DFT results

Crystal & Space group & Case & Method & Remark & Electron work function [eV] & experiment \\
\hline
rhombohedral Ti$_{2}$TaMo$_{2}$(0001) surface & R$\bar{3}$m & 9.2 Å film & DFT (LDA) & - & 3.85 & - \\
Ba5AuAg4 & P4/mmm & (110) surface, 5.6 Å film & DFT-r2SCAN & - & 2.14 & - \\
trigonal AgMnSe$_{2}$(10$\bar{1}$0) surface & P$\bar{3}$m1 & 9.8 Å film & r²SCAN+rVV10 & - & 5.54 & - \\
tetragonal BaZnIn$_{3}$(100) surface & I4mm & 7.1 Å film & DFT-PBEsol & - & 3.65 & - \\
Ru$_{2}$Co$_{3}$ & - & (001) thin film, about 13 Å thick ({110} on the underlying cubic axes) & DFT (LDA) & - & 4.89 & - \\
tetragonal YbMn$_{2}$Ge$_{2}$(100) surface & I4/mmm & 3.9 Å film & DFT-HSE06 & doubtful & 4.03 & - \\
cubic TiW$_{3}$(110) surface & Fm$\bar{3}$m & 6.7 Å film & DFT-HSE06 & - & 4.87 & - \\
SrLaTeSe & R3m & (11-20) surface, 6.6 Å film & r²SCAN+rVV10 & - & 2.52 & - \\
hexagonal Hf$_{3}$Rh$_{2}$PdAl$_{3}$(10$\bar{1}$0) surface & P$\bar{6}$2m & 6.2 Å film & DFT-r2SCAN & - & 4.01 & - \\
Ca$_{4}$PtAu & - & (001) thin film, about 11 Å thick (on the ordered crystal's own axes), with Cd for the outermost Ca & DFT-r2SCAN & - & 3.00 & - \\
trigonal ZrNb$_{3}$CN$_{3}$(11$\bar{2}$0) surface & P3m1 & 7.6 Å film & DFT-r2SCAN & - & 3.92 & - \\
tetragonal Zr$_{2}$MnCu(110) surface & P4/mmm & 6.8 Å film & DFT-HSE06 & - & 3.96 & - \\
B20 NiSi(001) surface & P2$_{1}$3 & 11.2 Å film & DFT-r2SCAN & - & 4.78 & NiSi (Pnma): work function 4.82 eV \\
Mo8Ru & I4/mmm & (110) surface, 6.6 Å film & DFT-r2SCAN & - & 4.78 & - \\
TiMo$_{3}$ & - & (010) thin film, about 9 Å thick ({110} on the underlying cubic axes), with Ta for the outermost Ti & HSE12s+SOC & - & 4.69 & - \\
orthorhombic CrCoP(010) surface & Pnma & 7.0 Å film & DFT-PBEsol & - & 4.78 & - \\
hexagonal Ti$_{2}$PtCuAl$_{2}$(11$\bar{2}$0) surface & P$\bar{6}$m2 & 8.7 Å film & MS-B86bl & - & 4.56 & - \\
triclinic AuBi$_{2}$F$_{12}$ & P$\bar{1}$ & free-standing 2D crystal, 1 layer & HSE06+D3(BJ) & - & 10.12 & - \\
monoclinic CuBr$_{2}$ & C2/m & free-standing 2D crystal, 1 layer & DFT (LDA) & - & 6.25 & - \\
rhombohedral Li$_{2}$OsCl$_{6}$ & R$\bar{3}$ & free-standing 2D crystal, 2 layers & DFT-r2SCAN & - & 6.26 & - \\
trigonal Co$_{2}$NiGa$_{3}$(10$\bar{1}$0) surface & P$\bar{3}$m1 & 10.5 Å film & DFT-r2SCAN & doubtful & 4.62 & - \\
monoclinic Co$_{7}$Ga$_{3}$(100) surface & C2/m & 11.3 Å film & DFT-HSE06 & doubtful: the cells may differ in a second way, such as a distortion that only some of them made, so their differences needn't come from the stated change & 4.46 & - \\
NbRu5Al4 & P4/mmm & (101) surface, 8.9 Å film & DFT-PBEsol & - & 4.11 & - \\
ZrAu$_{2}$Al$_{2}$ & - & (100) thin film, about 8 Å thick, with Sn for the outermost Al & DFT-r2SCAN & - & 4.68 & - \\